Simulation summary

compound, symmetry, case, functional, result
intermetallic TaWRu4Rh2, C2/m, -, GGA-PBEsol, electronic density of states near the Fermi level (within about 0.2 eV) 0.863 states/eV per atom; G_Hill 159.3 GPa; polycrystalline Young's modulus (Hill) 409.6 GPa; Poisson's ratio (Hill) 0.286; polycrystalline longitudinal elastic wave velocity v_l 6.076 km s⁻¹; polycrystalline shear wave velocity 3.328 km s⁻¹
intermetallic YRh3Al2, P6/mmm, -, r2SCAN meta-GGA, "electronic density of states near the Fermi level (within about 0.2 eV) 0.509 states/eV per atom; Drude plasma energy ħω_p averaged over directions 5.056 eV; Drude ħω_p (ab-plane component) 2.763 eV; ħω_p,c 7.837 eV; product of resistivity and electron mean free path, averaged over directions 12.79 10⁻¹⁶ Ω m²; ab-plane ρ × λ 31.95 10⁻¹⁶ Ω m²"
intermetallic YHfPdCu, F-43m, -, HSE06 hybrid DFT, electronic density of states near the Fermi level (within about 0.2 eV) 0.498 states/eV per atom; avg. Fermi velocity v_F 4.515 10⁵ m/s
ordered GeS1.5Te0.5, P3m1, -, rVV10, electronic density of states near the Fermi level (within about 0.2 eV) 0.386 states/eV per atom
Pt2TaSSe5, P3m1, at 1 GPa, HSE06+D3(BJ), electronic density of states near the Fermi level (within about 0.2 eV) 0.228 states/eV per atom
In3Te4 (indium telluride), R-3m, -, BEEF-vdW, electronic density of states near the Fermi level (within about 0.2 eV) 0.243 states/eV per atom
D022 tantalum trialuminide, -, -0.5% equibiaxial strain in (100), HSE06 hybrid DFT, electronic density of states near the Fermi level (within about 0.2 eV) 0.106 states/eV per atom; ΔE vs. the undeformed cell 0.743 meV atom⁻¹; half-trace of the in-plane stress tensor (compression negative) -1.549 GPa
InSbO2, P63/mmc, -, SCAN, electronic density of states near the Fermi level (within about 0.2 eV) 0.144 states/eV per atom